Simulation summary

With DD-r2SCAN, we obtain for the Al vacancy (V_Al) in theta-Al2O3 in C2/m, #12 (Al site with O coordination number 4 and average bond distance 1.77 Å, supercell moment 2 μB for charge +1, 3 μB for charge 0) (remark: the spin is unsure; one vibration describes it poorly; from an extrapolated curve; such values missed their lab check) a Huang–Rhys factor in charge state 0, starting from the geometry of charge state +1 of 150.

With HISS, we obtain for Se on O's site in wurtzite ZnO in P63mc (net spin 0 μB at charge +2 and 1 μB at charge +1) (remark: one vibration describes it poorly; from an extrapolated curve; such values missed their lab check) a Huang–Rhys factor in charge state +2, starting from the geometry of charge state +1 of 38 and a Huang–Rhys factor in charge state +1, starting from the geometry of charge state +2 of 87.

Calculations on B on C's site next to interstitial H in 4H-SiC in P63mc (on the quasi-cubic site of C, net spin 1 μB at charge -1 and 0 μB at charge -2) with DD-r2SCAN (remark: one charge is never the lowest (negative U); the pair isn't bound at some charges; one vibration describes it poorly; such values missed their lab check) yield a Huang–Rhys factor in charge state -1, starting from the geometry of charge state -2 of 10, a ħΩ (charge -1, -1/-2 configuration coordinate) of 89 meV, a ħΩ (charge -2, -1/-2 configuration coordinate) of 104 meV and an emission FWHM at 0 K for hole capture in charge state -2 of 0.47 eV.

Calculations on the Se–vacancy complex (Se_As–V_As) in ZB GaAs (μ_tot(q = 0) = 0 μB, μ_tot(q = -1) = 1 μB) with HSE06 (remark: one charge is never the lowest (negative U); the same atoms are lower as another defect; it has rearranged away from the named sites; one vibration describes it poorly; such values missed their lab check) yield a Huang–Rhys factor in charge state 0, starting from the geometry of charge state -1 of 53, a ħΩ (charge 0, 0/-1 configuration coordinate) of 11 meV, a Huang–Rhys factor in charge state -1, starting from the geometry of charge state 0 of 81, a ħΩ (charge -1, 0/-1 configuration coordinate) of 9 meV and an emission FWHM at 0 K for hole capture in charge state -1 of 0.07 eV.

With HISS, we obtain for the C–vacancy complex (C_Si–V_O) in alpha-quartz SiO2 in P3221, #154 (total magnetic moment 1 μB for q = +1 and 0 μB for q = 0, metastable configuration at q = +1) (remark: one charge is never the lowest (negative U); one vibration describes it poorly; such values missed their lab check) a Huang–Rhys factor in charge state +1, starting from the geometry of charge state 0 of 160, a ħΩ (charge +1, +1/0 configuration coordinate) of 21 meV, a Huang–Rhys factor in charge state 0, starting from the geometry of charge state +1 of 87, a ħΩ (charge 0, +1/0 configuration coordinate) of 36 meV and an emission bandwidth at 0 K for electron capture by a center of charge +1 of 0.50 eV.

With DD-r2SCAN, we obtain for As on Zr's site in monoclinic ZrO2 in P21/c (net spin 0 μB at charge +1 and 1 μB at charge 0) (remark: one charge is never the lowest (negative U); one vibration describes it poorly; such values missed their lab check) a Huang–Rhys factor in charge state +1, starting from the geometry of charge state 0 of 47, a ħΩ (charge +1, +1/0 configuration coordinate) of 43 meV, a Huang–Rhys factor in charge state 0, starting from the geometry of charge state +1 of 72 and a ħΩ (charge 0, +1/0 configuration coordinate) of 28 meV.

Calculations on O on N's site in Si2N2O in Cmc21 (net spin 0 μB at charge +1 and 1 μB at charge 0) with HSE06 (remark: one charge is never the lowest (negative U); one vibration describes it poorly; from an extrapolated curve; such values missed their lab check) yield a Huang–Rhys factor in charge state 0, starting from the geometry of charge state +1 of 70.

With HISS, we obtain for the Te vacancy (V_Te) in ZnTe in F-43m, #216 (μ_tot(q = +2) = 0 μB, μ_tot(q = +1) = 1 μB) (remark: one charge is never the lowest (negative U); one vibration describes it poorly; such values missed their lab check) a Huang–Rhys factor in charge state +2, starting from the geometry of charge state +1 of 96, a ħΩ (charge +2, +2/+1 configuration coordinate) of 10 meV, a Huang–Rhys factor in charge state +1, starting from the geometry of charge state +2 of 53, a ħΩ (charge +1, +2/+1 configuration coordinate) of 10 meV, an emission bandwidth at 0 K for electron capture by a center of charge +2 of 0.10 eV and an emission FWHM at 0 K for hole capture in charge state +1 of 0.25 eV.

Calculations on a vacancy of Te in zinc-blende CdTe in F-43m (net spin 1 μB at charge +1 and 0 μB at charge 0) with DD-r2SCAN (remark: one charge is never the lowest (negative U); one vibration describes it poorly; such values missed their lab check) yield a Huang–Rhys factor in charge state +1, starting from the geometry of charge state 0 of 120, a ħΩ (charge +1, +1/0 configuration coordinate) of 5 meV, a Huang–Rhys factor in charge state 0, starting from the geometry of charge state +1 of 91 and a ħΩ (charge 0, +1/0 configuration coordinate) of 14 meV.

With HISS, we obtain for the B–C complex (B_Si–C_i) in c-Si (μ_tot(q = +1) = 0 μB, μ_tot(q = 0) = 1 μB) (remark: one vibration describes it poorly; from an extrapolated curve; such values missed their lab check) a Huang–Rhys factor in charge state 0, starting from the geometry of charge state +1 of 39.

With DD-r2SCAN, we obtain for W on Hf's site next to a vacancy of Hf in monoclinic HfO2 in P21/c (net spin 0 μB at charge 0 and 1 μB at charge -1) (remark: one charge is never the lowest (negative U); one vibration describes it poorly; from an extrapolated curve; such values missed their lab check) a Huang–Rhys factor in charge state 0, starting from the geometry of charge state -1 of 49.

Calculations on the Al–vacancy complex (Al_Ga–V_O) in β-Ga2O3 (mean bond lengths 1.91 Å to the 3 Ga neighbours of the O site and 2.00 Å to the 6 O neighbours of the Ga site, net magnetization 0 μB at charge +2 and 1 μB at charge +1, metastable configuration of charge +2) with HISS (remark: one charge is never the lowest (negative U); the pair isn't bound at some charges; one vibration describes it poorly; such values missed their lab check) yield a Huang–Rhys factor in charge state +2, starting from the geometry of charge state +1 of 110, a ħΩ (charge +2, +2/+1 configuration coordinate) of 16 meV and a ħΩ (charge +1, +2/+1 configuration coordinate) of 24 meV.